MS-PBEl predicts that NbCo in Pmma has an electronic DOS in a window of about ±0.2 eV centered on the Fermi energy of 0.994 states/eV per atom and a mean carrier speed at the Fermi energy of 3.296 10⁵ m/s.
r2SCAN meta-GGA predicts that Mo₄Cu₃ in Fmmm has an electronic DOS in a window of about ±0.2 eV centered on the Fermi energy of 0.620 states/eV per atom.
PBEsol+SOC gives beta-USi₂ in P6/mmm ((101̄0) biaxial strain, ε = +1%) an electronic DOS in a window of about ±0.2 eV centered on the Fermi energy of 1.809 states/eV per atom, a maximum site-projected spin moment of 0.941 μB and a magnitude of the largest atomic orbital magnetic moment of 1.377 μB.
mBEEF gives BaAl₂SnO₆ in P4/mmm (remark: doubtful: the average over energy may be far from the value at the Fermi level itself, and can even change the other way) an electronic DOS in a window of about ±0.2 eV centered on the Fermi energy of 0.127 states/eV per atom.
DFT (PBEsol) predicts that Ba2AlP2 in Cmc21 (on the lattice of Ba2InP2) (remark: doubtful) has an electronic DOS in a window of about ±0.2 eV centered on the Fermi energy of 0.344 states/eV per atom.
DFT (PBEsol) gives L12 PtNi₃ in Pm3̄m an electronic DOS in a window of about ±0.2 eV centered on the Fermi energy of 1.631 states/eV per atom, a mean carrier speed at the Fermi energy of 2.540 10⁵ m/s, a near-E_F spin polarization of -61.28 %, a maximum site-projected spin moment of 0.680 μB, a magnetocrystalline anisotropy energy E_MCA (positive favors an easy axis) of 0.000 meV per atom and a volumetric magnetocrystalline anisotropy K_mc (positive for easy axis, negative for easy plane) of 0.000 MJ/m³.
LAK predicts that Ca₂IrO₄ in I4/mmm (using the Sr₂IrO₄ cell parameters) has an electronic DOS in a window of about ±0.2 eV centered on the Fermi energy of 0.549 states/eV per atom.
DFT-LDA predicts that 2H-WSSe in P6₃mc has an electronic DOS in a window of about ±0.2 eV centered on the Fermi energy of 0.420 states/eV per atom, a Hill-averaged shear modulus G_H of 48.42 GPa, a Young's modulus (Voigt–Reuss–Hill average) of 117.3 GPa, a C11 of 201.1 GPa, a C12 of 11.07 GPa and a C13 of 38.44 GPa.
TASK gives Re₂GaC in P6₃/mmc (P = 5 GPa) an electronic DOS in a window of about ±0.2 eV centered on the Fermi energy of 0.702 states/eV per atom.
DFT (PBEsol) gives MgRh₄CoGa₂ in P4/mmm (applied [001]–[110] shear of +2.4%) an electronic DOS in a window of about ±0.2 eV centered on the Fermi energy of 0.783 states/eV per atom, a near-E_F spin polarization of -59.48 %, a maximum site-projected spin moment of 1.969 μB, an E(ε) − E(0) of 2.626 meV per atom and a shear stress τ of 2.677 GPa.
HISS predicts that Pt₃Cu₂ in R3̄m (P = 5 GPa) has an electronic DOS in a window of about ±0.2 eV centered on the Fermi energy of 0.414 states/eV per atom.
DFT (PBEsol) predicts that Sc2Bi2TeSe in P4mm (-1% biaxial strain in the (100) plane) has an electronic DOS in a window of about ±0.2 eV centered on the Fermi energy of 0.184 states/eV per atom, an E(ε) − E(0) of 1.202 meV per atom and an average of the two in-plane principal stresses (tension taken as positive) of -0.798 GPa.
DFT (PBEsol) predicts that RhCo₄Ga₅ in P4/mmm (under uniaxial strain of +1% in the [001] direction) has an electronic DOS in a window of about ±0.2 eV centered on the Fermi energy of 0.579 states/eV per atom, a near-E_F spin polarization of 20.63 %, a maximum site-projected spin moment of 0.191 μB, an E(ε) − E(0) of 0.639 meV per atom and a stress along the uniaxial loading direction (positive for tension) of 1.220 GPa.
DFT-LDA gives bunsenite (NiO) ((001) biaxial strain, ε = +1.6%) (remark: not the ground state) an electronic DOS in a window of about ±0.2 eV centered on the Fermi energy of 0.914 states/eV per atom, a mean carrier speed at the Fermi energy of 4.185 10⁵ m/s and a maximum site-projected spin moment of 0.000 μB. Measurements on unstrained NiO (rock salt, Fm-3m) find an ordered moment of 2 μB (for Ni).
GAM predicts that AuAg₂Sn₄ in C2/m (+3% biaxial strain in (001), no Poisson relaxation) has an electronic DOS in a window of about ±0.2 eV centered on the Fermi energy of 0.426 states/eV per atom.
MVS predicts that YHf4Co5 in P4/mmm has an electronic DOS in a window of about ±0.2 eV centered on the Fermi energy of 0.883 states/eV per atom.
r2SCAN+SOC predicts that Nb₂SiC in P6₃/mmc (using the Nb₂AlC cell parameters) has an electronic DOS in a window of about ±0.2 eV centered on the Fermi energy of 0.540 states/eV per atom.
DFT-LDA predicts that Ba₂NbMoO₆ in Fm3̄m (remark: not the ground state) has an electronic DOS in a window of about ±0.2 eV centered on the Fermi energy of 0.369 states/eV per atom and a maximum site-projected spin moment of 0.053 μB.
BLYP predicts that Ta₂W₇ in P3̄m1 has an electronic DOS in a window of about ±0.2 eV centered on the Fermi energy of 0.383 states/eV per atom.
v2-sregTM gives VGaO₃ in P6₃/mmc an electronic DOS in a window of about ±0.2 eV centered on the Fermi energy of 0.949 states/eV per atom, a near-E_F spin polarization of 100 % and a maximum site-projected spin moment of 1.873 μB.
DFT (PBEsol) gives RuCu3Al3 in R3m (-1% uniaxial strain along [11-20]) an electronic DOS in a window of about ±0.2 eV centered on the Fermi energy of 0.555 states/eV per atom, an E(ε) − E(0) of 0.472 meV per atom and a stress along the uniaxial loading direction (positive for tension) of -1.192 GPa.
HSE06 hybrid DFT gives TaPd2Al in P63/mmc an electronic DOS in a window of about ±0.2 eV centered on the Fermi energy of 0.428 states/eV per atom.
HISS gives In₄Bi₃Sb in I4mm (remark: doubtful: it relaxed to a cell whose proportions differ from the given one's by over 8%) an electronic DOS in a window of about ±0.2 eV centered on the Fermi energy of 0.200 states/eV per atom.
optB88-vdW gives LaYSbBi in R3m (under uniaxial strain of +2% in the [112̄0] direction) an electronic DOS in a window of about ±0.2 eV centered on the Fermi energy of 0.143 states/eV per atom.